## IrCa$_{3}$N (Pnma)
r²SCAN results
E$_{f}$: -0.55 eV per atom

## Pb2ZnSeF4 (Pmn21)
HSE06 results
computed bandgap: 3.15 eV

## (110) Al$_{2}$CS surface (C222)
r²SCAN results
surface formation energy: 1.71 J/m^2

## HgAg$_{2}$SiO$_{4}$ (Fmm2)
HSE06 results
computed bandgap: 1.15 eV

## SnRhF$_{7}$ (Imma)
HSE06 results
computed direct gap E$_{g}$^dir: 3.50 eV

## WTe$_{2}$ (P$\bar{6}$2c)
r²SCAN+D4 results
sliding energy barrier: 0.20 meV/Å^2
sliding energy barrier (higher value if there are two interlayer gaps): 0.20 meV/Å^2

## Ca2Y2HfSi3O13 (P-1), (010) surface
band alignment in G0W0 (on r²SCAN's bands) results
ionisation energy of the most stable surface (G₀W₀): 7.89 eV
G0W0 electron affinity of the most stable surface: -0.13 eV

## Zr6Al6C9Sb2 (R-3m)
r²SCAN+rVV10 results
magnetic moment per atom: 0.00 μB/atom

## (31$\bar{2}$) Ni$_{4}$ZnO$_{5}$ surface (C2/m)
r²SCAN+U results
ionization potential (IP): 5.19 eV

## Co2V2O7 (P21/c)
r²SCAN results
bulk elastic modulus: 114 GPa

## Y$_{2}$SrTe$_{4}$ (P2/m)
HSE06 results
computed bandgap: 1.33 eV

## CsAgHfTe3 (Cmcm)
r²SCANh results
magnetic moment per atom: 0.00 μB/atom

## BaCd2Te3 (Pmn21)
r²SCAN+rVV10 results
V/N: 37.8 A^3/atom

## CaSi$_{2}$S$_{5}$ (C2/m)
r²SCAN results
mass per unit volume: 2.06 g/cm^3
formation energy ΔE$_{cp}$ relative to the most competing phases: 96 meV per atom
cohesive energy E$_{c}$: 4.38 eV per atom

## ErKSi$_{2}$O$_{6}$ (C2/c), H interstitial
r²SCAN, against HSE06's band edges results
remark: 4f levels left out
E$_{C}$ − E$_{D}$: 2.26 eV
E$_{A}$ − E$_{V}$: 4.62 eV
depth of the defect's deepest level from the nearer band edge: 2.26 eV
formation energy of interstitial H⁺ with the Fermi level at the valence band maximum (H$_{2}$ gas reference): -2.15 eV

## Ni$_{2}$Ca$_{3}$GeSi$_{3}$O$_{15}$ (P$\bar{1}$)
r²SCAN results
magnetic moment per atom: 0.00 μB/atom